Formula & System & Theory & Remark & Result \\
\hline
atomic Cl adsorbed on Ru(0001), with a quarter layer of O in hcp hollows (2×2) & coverage of 0.99 × 10¹⁴ cm⁻² & vdW-DF2 & not checked against measurements & E$_{ads}$ (negative for stable adsorption) -2.84 eV; adsorption energy relative to ½ Cl$_2$ -1.70 eV \\
neutral Sc atom interacting with a neutral Fe atom in vacuum & lowest electronic state found, relative to the separated-atom limit & scalar-relativistic MP2 & not checked against measurements; far from CCSD(T), as second order isn't enough & E$_{int}$ at R = 1.1 Å 24.70 eV; E$_{int}$ at R = 1.2 Å 9.723 eV; E$_{int}$ at R = 1.3 Å 0.829 eV \\
gas-phase ligand exchange MoCp2Cl2 + AlH3 → MoHCp2Cl + AlH2Cl & - & ωB97M-V//ωB97X-D3(BJ) & - & quantum tunnelling correction factor at 100 °C from the Eckart model for the highest transition state 1.2; quantum tunnelling correction factor at 200 °C from the Eckart model for the highest transition state 1.1; quantum tunnelling correction factor at 300 °C from the Eckart model for the highest transition state 1.1; quantum tunnelling correction factor at 400 °C from the Eckart model for the highest transition state 1.1 \\
amorphous InGaZnO$_4$ with a low mass density of 5.53 g cm⁻³ & O atom (bonded to 2 In and 2 Zn; 3.42 Å from the defect) at an O vacancy holding one H (charge -1; as H on metal; the missing O was bonded to 2 In and 1 Ga; nearest metals In at 1.9 Å, Ga at 1.9 Å, In at 2.1 Å, Zn at 3.9 Å and Zn at 3.9 Å) & HSE06 on r2SCAN geometries & such values missed their lab check; a learned potential made the glass; metals trap two of the electrons, and in HSE06 such forms are almost never as stable as charge +1 & ¹⁷O quadrupolar coupling constant C_Q 2.88 MHz \\
amorphous In-Zn-O with In:Zn = 1:1 & In atom (bonded to 5 O at 2.08 to 2.22 Å), pristine, quenched model 4 & DFT (r2SCAN) & such values missed their lab check, which had only other elements; a learned potential made the glass & ¹¹⁵In nuclear quadrupole coupling constant (C_Q) 359 MHz; asymmetry parameter η of the electric field gradient tensor 0.05 \\
Si$_3$H$_8$(a) → SiH$_3$SiH$_2$SiH$_2$(a) + H(a) on Si-terminated C54-TiSi$_2$(111) with 8.8 atoms/nm² of predeposited Si & 1.36 nm² of surface per periodic cell & RPBE//rev-vdW-DF2 & not checked against measurements & reaction energy for separately adsorbed reactants and products -0.59 eV \\
amorphous Si3N4 with 4.3 NH2 and 4.3 NH per nm² versus amorphous SiO2 with 4.1 OH per nm² & initial uptake of dicarbonyl(cyclopentadienyl)(ethyl)ruthenium with no inhibitor, precursor at 10 Pa & transition-state theory on r2SCAN+rVV10 (no better than guessing on published processes) & this method missed its lab check on sticking probabilities; first steps on ideal surfaces, not a film's selectivity; one patch of a glass that a learned potential made; the limits are for a further step that takes 1 s or no time; the slab has a lower form; this approach missed its lab check on selectivity; uptake on SiO2 is rough & lower limit of log10 of the uptake rate on Si$_3$N$_4$ over that on SiO$_2$ at 350 °C -6.5; upper limit of log10 of the uptake rate on Si$_3$N$_4$ over that on SiO$_2$ at 350 °C -4.2 \\
H$_3$O⁺-assisted cleavage of the In–O bond by HF in water for the In(OH)F(H$_2$O)-OIn(OH)$_2$(H$_2$O) cluster model of In$_2$O$_3$ & 3 more waters included explicitly, 1 mol dm⁻³ etchant with its components already associated, metal first takes up the new ligand & PBE0-D3(BJ)/SMD//B3LYP-D4 & this method missed its lab check; the metal has fewer neighbors than in many solids, so may react far more easily than its film; the metal may hold too few waters; ωB97M-V's barriers on metals are below measured ones; forms with a further bridge, which can be much lower, were left out & overall free-energy barrier ΔG‡ (25 °C, largest climb from the reactants or any earlier minimum) 39.8 kJ/mol; per-bond log10 TST rate (rate in s⁻¹) for 1 M preassociated etchant at T = 25 °C 5.8 \\
gaseous ZnC5H13NO in the saturated vapor over solid Zn4(dmae)4(Me)4 & molecular crystal, space group P42/n, 2 formula units per primitive cell & r2SCAN-D4//rev-vdW-DF2 & the same calculation in rev-vdW-DF2 missed its lab check on differences between like compounds; melting and decomposition are ignored; this method overstates metal-organics' vapor pressures, on average over tenfold & mole fraction at the temperature giving a vapor pressure of 1 Torr 0.057 \\
h-boron nitride & Pt$_{\mathrm{i}}$ center & DD-RSH-CAM & - & shortest Pt–N bond length, q = +2 2.34 Å; shortest Pt–N bond length, q = +1 2.09 Å; shortest Pt–N bond length, q = 0 2.08 Å; shortest Pt–B bond length, q = -2 2.12 Å \\
one W atom on free-standing graphene with a six-atom hole (one ring) whose 6 rim atoms are replaced by O & where it lands, in a periodic sheet of 66 atoms & r2SCAN+rVV10 & - & WF, atom side 3.78 eV \\
polar Pca2₁ phase of ZrO$_2$ with 3.12 cat.% Mg and 6.25 cat.% Nb & zero external stress, random alloy modelled by one Zr$_{29}$Nb$_2$MgO$_{64}$ SQS & r2SCAN+rVV10 & not checked against measurements & orientationally averaged ε$_∞$ 5.11 \\
amorphous SiO$_2$ with a surface OH density of 4.1 nm⁻² & etch step (*O)2Si(OH)2 + H2O(g) + H2O(g) → (*O)Si(OH)3 + *OH + H2O(g) (H2O breaking the Si-O back bond, with a second H2O as the proton's relay; once the site has reacted with 1 H2O), surface Si with pre-reaction bonds to O of 1.62, 1.63, 1.63 and 1.64 Å, of which the 1.63 Å one breaks, lateral cell area 1.45 nm² & r2SCAN+rVV10 & one patch of a glass that a learned potential made; one site of one small amorphous model; the surface is metastable, as it has a lower form & new Si-O bond length in the product 1.63 Å; new O-H bond length in the product 0.97 Å \\
amorphous TiO$_2$ with 4.1 OH/nm², functionalized by O-H* + MoCl$_5$ → O-MoCl$_4$* + HCl & H2 adsorbed, cell footprint 1.46 nm² & transition-state theory on r2SCAN+rVV10 & not checked against measurements; one patch of a glass that a learned potential made & activation energy for molecular desorption from the Arrhenius equation at 250 °C 0.02 eV; log10 A (s⁻¹), molecular desorption, 250 °C 13.2; 150 °C rate constant for desorption as the intact molecule, as log10(k/s⁻¹) 12.9; 250 °C rate constant for desorption as the intact molecule, as log10(k/s⁻¹) 13.0; 350 °C rate constant for desorption as the intact molecule, as log10(k/s⁻¹) 13.0; 450 °C rate constant for desorption as the intact molecule, as log10(k/s⁻¹) 13.0 \\
F_O in amorphous In-Ga-Zn-O (In:Ga:Zn = 1:1:2) & at an O site originally bonded to In at 2.04 Å, Zn at 2.07 Å, Zn at 2.10 Å, In at 2.17 Å, Fermi level at the conduction band minimum, against ½F2 and ½O2 & DD-PBE0 & a learned potential made the glass; not checked against measurements; one site in one model & defect formation energy E^f[X^q] for q = +1 -0.44 eV; defect formation energy E^f[X^q] for q = -1 -0.98 eV \\
antipolar Pbca phase of HfO$_2$ with Bi substituted on 12.5% of the cation sites and 3.12% of the O sites vacant for charge compensation & zero external stress, random alloy modelled by one Hf$_{28}$Bi$_4$O$_{62}$ SQS & DFT (PBEsol) & not checked against measurements & total energy relative to the ferroelectric orthorhombic phase (Pca21) 0.5 meV per formula unit \\
dissociative electron attachment to gas-phase CrO$_2$(OH) producing CrO$_2$⁻ and OH & - & CCSD(T)//ωB97X-D3(BJ) & not checked against measurements; some of this molecule's thresholds have a large triples correction; spin-contaminated & thermodynamic threshold energy at 0 K 1.79 eV \\
V_O–S complex near the a-HfO$_2$/a-In$_3$GaZn$_2$O$_8$ interface & 0.5 Å deep in a-In$_3$GaZn$_2$O$_8$, measured from interface 1 & DFT (r2SCAN) & one site in one model; a metastable level in HSE06; the glass itself may hold the carrier; the same calculation in HSE06 missed its lab check & (+2/+1) charge transition level above the a-In$_3$GaZn$_2$O$_8$ VBM 0.85 eV \\
substrate-free film of 8 cation layers cut parallel to (11$\bar{2}$0) from a wurtzite-type GaN crystal (P63mc) & uncovered surfaces & one-shot HSE06 on r2SCAN+rVV10 orbitals and geometries & not checked against measurements & surface formation energy (mean of both faces) 1.9 J/m^2; energy relative to bulk wurtzite (P63mc) 418.4 meV per cation \\
2H-MoS$_2$ (P63/mmc) substitutionally doped with tantalum to 7.7×10²⁰ cm⁻³ (4.17% of the molybdenum sites) & bulk layered host at its undoped r2SCAN+rVV10 lattice constants, regularly spaced neutral dopants, without spin-orbit effects & HSE06 on r2SCAN+rVV10 geometries & this method missed its lab check & optical effective mass m*$_{opt}$ (undoped host, rigid bands, same hole concentration) 0.802 m₀; unscreened plasma energy E$_p$ for an equal density of holes in the frozen band structure of the undoped crystal 1.15 eV \\
gas-phase negative ion formation via e⁻ + WCl$_3$(NH$_2$) → WCl$_2$(NH$_2$)⁻ + Cl & - & r2SCAN-D4//ωB97X-D3(BJ) & not checked against measurements; a ground state's spin is unsure & thermodynamic threshold energy at 0 K 2.99 eV \\
a bilayer of MoSSe (Se-Mo-S from the bottom) on MoSe2 midway between AbA BaB and AbA CbC stacking & sites lettered from the bottom, anions in capitals, strained to a common lattice & r2SCAN+rVV10 & not checked against measurements & relative stacking energy (AbA BaB set to zero) 22.93 meV per unit cell; d$_{int}$ (distance between the layers' facing atomic planes) 3.410 Å; potential step (top vacuum minus bottom vacuum) -726.8 mV \\
Si(100)-(2×1), with one H on each dimer atom & reaction Si-H* + HfCp(NMe2)3 → Si-Hf(C5H5)(NMe2)2* + HNMe2 (HfCp(NMe2)3 = (cyclopentadienyl)tris(dimethylamido)hafnium), 1.18 nm² cell & rev-vdW-DF2//r2SCAN+rVV10 & r2SCAN+rVV10 missed its lab check on barriers & surface reaction barrier starting from the adsorbed state 0.57 eV; ΔE$_{TS}$ (vs. separated reactants) -0.07 eV \\
the gas-phase dissociation ZrO(OH)2 → Zr(OH)2 + O & - & r2SCAN-D4//ωB97X-D3(BJ) & not checked against measurements; a ground state's spin is unsure & BDE at 0 K 7.50 eV \\
gas-phase dissociation ZnHPh⁻ → ZnH⁻ + Ph & - & ωB97M-V//ωB97X-D3(BJ) & not checked against measurements; the ion is at best metastable & dissociation energy at 0 K 2.48 eV \\
sphalerite-structure ZnO:Sr (4.17 at.% of cations) & zero external stress, random alloy modelled by one Zn$_{46}$Sr$_2$O$_{48}$ SQS & r2SCAN+rVV10 & - & CN_eff(Zn) 4.0; average bond length of Zn 1.969 Å; CN_eff(Sr) 4.0; average bond length of Sr 2.325 Å; CN_eff(O) 3.9; average bond length of O 1.972 Å \\
isolated Ta adatom on a 1T-HfS$_2$ monolayer & unreacted with the surface & DFT (PBEsol) & the same calculation in r2SCAN+rVV10 missed its lab check & −E$_{ads}$, relative to the free atom (positive for stable adsorption) 6.35 eV \\
the aqueous cleavage of the Ge-O bond of Ge(OH)3-OGe(OH)3 (a cluster model of GeO2) by H2O2 (keeping its O-O bond) & 3 further explicit waters, etchant at 1 mol/L, associative path & PBE0-D3(BJ)/SMD//B3LYP-D4 & this method missed its lab check; in ωB97M-V/SMD it lies below a neighboring minimum, so is no barrier from that side & G(TS1) − G(separated reactants) for Ge–O bond formation with H transfer at 25 °C 38.3 kJ/mol; G(TS2) − G(separated reactants) for H transfer at 25 °C 42.9 kJ/mol \\
Al$_{0.75}$Sc$_{0.25}$N (wurtzite), Zn content 2.08% and Si content 2.08% of cation sites & stress-free, single Al$_{34}$Sc$_{12}$SiZnN$_{48}$ special quasirandom structure, collective polarization reversal through the hexagonal-BN-like intermediate & DFT-LDA & not checked against measurements & polarization switching barrier 88.0 meV per formula unit; E$_{reversed}$ − E$_{initial}$ (dopants fixed in place) 6.6 meV per formula unit; spontaneous polarisation along c, taken as half the switched charge 118.1 μC cm⁻² \\
gas-phase reaction SeCl(hmds) → SeCl + hmds & hmds: bis(trimethylsilyl)amido & a collision-limit estimate on ωB97M(2)//PBE0-D3(BJ) & not checked against measurements & log10 of the upper limit to the high-pressure-limit rate constant (s⁻¹) at 200 °C -12.4; log10 of the upper limit to the high-pressure-limit rate constant (s⁻¹) at 300 °C -6.8; log10 of the upper limit to the high-pressure-limit rate constant (s⁻¹) at 400 °C -2.9 \\
coincidence interface of Al3Sc(111) with N-terminated WC-type TaN(0001) & 1:4 coincidence cell, rotation angle 0°, TaN strained by -1.6% and -1.6% & DFT (PBEsol) & the same calculation in r2SCAN missed its lab check; an idealized interface; the parted face is only metastable & interfacial adhesion energy 5.60 J/m^2 \\
gas-phase reaction SiF3(OtBu) → SiF3(OH) + Me2C=CH2 & - & PBE0-D3(BJ) & not checked against measurements & enthalpy of reaction at 298 K 69.8 kJ/mol; molar reaction entropy Δ_rS_m at 298 K and 1 bar 181 J/(mol K) \\